{"compound": "galena (PbS)", "space_group": "Fm-3m", "system": "at 8 GPa", "measured": "PbS (Fm-3m) at ambient pressure: band gap = 0.41 eV (bulk)", "method": "WC", "theoretical band gap [eV]": 0.00}
{"compound": "MgPbZnS₃", "space_group": "P3m1, trigonal", "system": "lattice parameters set to MgCdZnS₃ values", "method": "PBEsol", "mean distance to the nearest neighbour [Å]": 2.547, "mean distance from the Pb site to its 6 nearest neighbours [Å]": 2.820}
{"compound": "CaMgPt₆O₈", "space_group": "Pm3̄, cubic", "system": "+2% (110) biaxial strain", "method": "MACE-MPA-0 (machine-learned potential)", "energy relative to the unstrained cell [meV/atom]": 6.234, "mean in-plane stress, positive in tension [GPa]": 4.255}
{"compound": "LiNbO3-type lithium tantalate", "system": "uniaxial strain ∥ [112̄0]: -0.75%", "measured": "unstrained LiTaO3 (R3c): band gap = 4.8 eV", "method": "HSE06@PBE", "theoretical band gap [eV]": 5.63}
{"compound": "PdNiGe", "space_group": "P3m1", "method": "MACE-MPA-0 (machine-learned potential)", "remark": "without LO-TO splitting", "highest zone-center phonon frequency [cm-1]": 256}
{"compound": "Pb₃Hg₃Zn₂Se₈", "space_group": "Cmm2, orthorhombic", "method": "PBEsol", "hole mass (harmonic mean over directions) [m_e]": 0.591}
{"compound": "germanium selenide", "system": "2D sheet, lattice parameters set to GeS values", "method": "PBE", "remark": "doubtful: it relaxed to a cell whose proportions differ from the given one's by over 8%", "ionization energy [eV]": 4.12}
{"compound": "Li₂MnFeO₄", "space_group": "P2, monoclinic", "system": "+1.5% [010] uniaxial strain, lateral dimensions fixed", "method": "PBEsol", "remark": "doubtful", "longest distance from Fe to its first shell of neighbours [Å]": 2.125}